Task: estimate the HSE06 on r2SCAN geometries result for an O atom (bonded to 2 Ga and 1 Zn at 1.83 to 1.95 Å) in amorphous Ga-Zn oxide (Ga:Zn = 5:1) (defect-free, quenched sample 7) (remark: such values missed their lab check; a learned potential made the glass).
Answer: C_Q(¹⁷O) 5.33 MHz

Task: estimate the HSE06 on r2SCAN geometries result for an O atom (bonded to 1 In, 1 Ga and 2 Zn at 1.86 to 2.34 Å) in amorphous multicomponent oxide with In, Ga and Zn cations in a mole ratio of 1:2:1 (pristine structure from quench run 6) (remark: such values missed their lab check; a learned potential made the glass).
Answer: C_Q(¹⁷O) 2.42 MHz

Task: estimate the r2SCAN result for an O atom (bonded to 3 Ga; 2.86 Å from the defect) at an O vacancy with one H 2.2 Å away (charge -1; as H on metal; the missing O was bonded to 3 Ga; the metals nearest to the vacant site are Ga at 1.6 Å, Ga at 1.6 Å, Ga at 2.5 Å, Ga at 3.2 Å and Ga at 3.3 Å) in amorphous multicomponent oxide with In, Ga and Zn cations in a mole ratio of 1:3:2 (remark: such values missed their lab check; a learned potential made the glass; metals trap two of the electrons, and in HSE06 such forms are almost never as stable as charge +1).
Answer: C_Q(¹⁷O) 6.76 MHz and EFG asymmetry parameter η 0.14

Q: What does r2SCAN give for an O atom (bonded to 3 In; 2.65 Å from the defect) at interstitial H (charge -1; as a hydroxyl; nearest metals In at 2.6 Å, In at 2.8 Å, In at 2.8 Å, In at 2.8 Å and In at 3.2 Å) in a-InZnO (In:Zn = 2:1) (remark: such values missed their lab check; a learned potential made the glass; it may ionize in a larger cell; metals trap two of the electrons, and in HSE06 such forms are almost never as stable as charge +1; includes a lasting rearrangement of the glass)?
A: The C_Q(¹⁷O) is 4.66 MHz and the EFG asymmetry parameter η is 0.47.